{"formula": "orthorhombic FeCo₁₀Ni", "sg": "Pmm2, No. 25", "xc": "r2SCAN", "net magnetization [μ_B/atom]": 1.71}
{"formula": "rhombohedral CrZnO₂", "sg": "R3̄m, No. 166", "case": "in the MoZnO₂ lattice", "xc": "LDA", "net magnetization [μ_B/atom]": 0.59}
{"formula": "TiOsFeAl", "sg": "F-43m", "xc": "WC", "net magnetization [μ_B/atom]": 0.22}
{"formula": "CrRhPtPd", "sg": "P4mm", "xc": "LDA", "net magnetization [μ_B/atom]": 0.00}
{"formula": "tetragonal SrMnP", "sg": "P4/nmm, No. 129", "case": "under 4.5 GPa pressure", "xc": "r2SCAN", "net magnetization [μ_B/atom]": 0.65}
{"formula": "trigonal Rb₂CuNiCl₆", "sg": "P3̄m1, No. 164", "case": "+2% biaxial (0001) strain at constant perpendicular cell length", "xc": "r2SCAN", "remark": "doubtful", "net magnetization [μ_B/atom]": 0.30}
{"formula": "rhombohedral Mo₃MnSe₈", "sg": "R3̄m, No. 166", "xc": "OFR2", "net magnetization [μ_B/atom]": 0.16}
{"formula": "monoclinic H₄CuO₂F₂", "sg": "C2/m, No. 12", "xc": "rev-vdW-DF2", "net magnetization [μ_B/atom]": 0.11}
{"formula": "tetragonal Nb₂CoIrPt₈", "sg": "P4̄m2, No. 115", "xc": "r2SCAN", "remark": "doubtful: two programs disagree under PBEsol", "net magnetization [μ_B/atom]": 0.18}
{"formula": "rhombohedral Hf₂MnCo₃", "sg": "R3̄m, No. 166", "xc": "r2SCAN", "net magnetization [μ_B/atom]": 0.91}
{"formula": "tetragonal Sr₂FeMoO₆ (strontium iron molybdate)", "sg": "P4/mmm, No. 123", "case": "P4/mmm atomic arrangement with 33% mixed pairs", "xc": "PBEsol", "net magnetization [μ_B/atom]": 0.31, "observed": "Sr2FeMoO6 (double perovskite, I4/m): saturation moment per atom = 0.31 μB (bulk, reduced by Fe/Mo anti-site disorder)"}
{"formula": "DyHO2", "sg": "P21/m", "case": "on the lattice of SmHO2", "xc": "PBEsol", "net magnetization [μ_B/atom]": 1.25}
{"formula": "trigonal Ba₃SrRh₂O₉", "sg": "P3̄m1, No. 164", "case": "under 6 GPa pressure", "xc": "HSE06", "net magnetization [μ_B/atom]": 0.27}
{"formula": "monoclinic HfZrVTe₆", "sg": "Cm, No. 8", "case": "ferromagnetic (110) sheets with alternating magnetization", "xc": "HSE06+D3(BJ)", "net magnetization [μ_B/atom]": 0.00}
{"formula": "monoclinic KTiSe₂", "sg": "C2/c, No. 15", "case": "in the RbTiSe₂ lattice", "xc": "r2SCAN", "net magnetization [μ_B/atom]": 0.25}
{"formula": "rhombohedral LaFeO₃ (lanthanum orthoferrite)", "sg": "R3̄c, No. 167", "xc": "r2SCAN", "net magnetization [μ_B/atom]": 0.98, "observed": "LaFeO3 (orthorhombic perovskite, Pnma): saturation moment per atom = 0.0088 μB (single crystal, in a saturating field, weak ferromagnetic moment of canted antiferromagnet, bulk)"}